According to TASK, an O vacancy with added N near the interface of amorphous SiO2 on amorphous InGaZnO4 (2.2 Å into the amorphous InGaZnO4 from interface 1) (remark: one site in one model; the glass itself may hold the carrier; the passivant doesn't stay bonded at the defect; includes a wider rearrangement of the stack; an unsure charge correction; the same calculation in HSE06 missed its lab check) has a transition level above valence band of amorphous InGaZnO4 (+5/+2) of 0.69 eV.

At the TASK level, oxygen vacancy with incorporated nitrogen near the interface between amorphous Al2O3 and the amorphous InGaZnO4 beneath it (6.6 Å into the amorphous InGaZnO4 from interface 2) (remark: one site in one model; a metastable level in HSE06; includes a wider rearrangement of the stack; an unsure charge correction; its depth differs with its charge; the same calculation in HSE06 missed its lab check) shows a transition level above valence band of amorphous InGaZnO4 (+2/+1) of 1.38 eV.

At the TASK level, near-interface C_O plus F in an a-HfO2/a-InGaZnO4 stack (0.9 Å into the amorphous InGaZnO4 from interface 1) (remark: one site in one model; the glass itself may hold the carrier; includes a wider rearrangement of the stack; an unsure charge correction; the same calculation in HSE06 missed its lab check) shows a transition level above valence band of amorphous InGaZnO4 (+5/+3) of 2.45 eV.